Simulation summary

When Cd4TeSe3 in Cm is calculated with r2SCAN+rVV10, the energy to release solid Se is 1.43 eV per Se atom.